Calculated properties

Compound & Symmetry & Case & Functional & Remark & Result \\
\hline
MoFe2Al & I4/mmm & - & EAM (force field) & doubtful & compression modulus 147 GPa \\
PtNi3Al4 & R3 & +1% uniaxial strain along [0001] & PBEsol & - & mean ε_trans -0.320 % \\
monoclinic RuNi & P2/m & - & PBE & - & average Ni-site bond length (12 nearest neighbors) 2.595 angstrom \\
tetragonal SrTiO3 & I4/mcm & +3% shear strain between [110] and [001] & PBEsol & - & strain energy 3.258 meV per atom; shear stress τ 3.109 GPa \\
rock-salt lead selenide & Fm-3m & - & rev-vdW-DF2 & - & relative energy E_rel (reference: Cmcm structure) -44.65 meV per atom \\
trigonal Cd2Cl3Br & P3m1 & - & LDA & - & mh* (harmonic average over directions) 1.024 mₑ; VRH shear modulus G 13.23 GPa; aggregate Young's modulus Y (VRH) 34.60 GPa; C11 64.40 GPa; C12 25.49 GPa \\
wurtzite cadmium oxide & - & (11-20) in-plane biaxial strain of -2% & PBEsol & - & strain energy 2.684 meV per atom; mean in-plane stress σ∥ (positive = tensile) -1.170 GPa \\
YScAl2N4 & Pmm2 & -3% uniaxial strain along [100] & PET-OMAD-S (machine-learned potential) & - & strain energy 13.33 meV per atom; longitudinal stress in uniaxial tension (+) or compression (−) -13.47 GPa \\
trigonal ZrTe2 (zirconium ditelluride) & P-3m1 & in the PtTe2 lattice & PBE+D3(BJ) & - & C44 74.96 GPa; orientationally averaged unscreened plasma frequency 3.392 eV; free-carrier plasma energy in the ab plane 3.733 eV; Drude plasma energy ħω_p along the c axis 2.577 eV; ρ0λ averaged over transport directions 21.20 10⁻¹⁶ Ω m²; ρ0λ within the basal plane 17.90 10⁻¹⁶ Ω m² \\
cubic MnRhNiSi & F-43m & - & PET-OMat-S (machine-learned potential) & - & heat of formation -0.43 eV atom⁻¹ \\
WCrO6 & - & sheet, in the WMoO6 lattice & PBEsol & doubtful & nearest-neighbor distance averaged over all atoms 1.730 angstrom; height difference Δz between the highest and lowest atoms 5.966 angstrom; average Cr-site bond length (5 nearest neighbors) 1.846 angstrom \\
Zr2CSn MAX phase & P63/mmc & - & PBE & - & min. optical phonon freq. at Γ (imag. as negative) 65.54 1/cm \\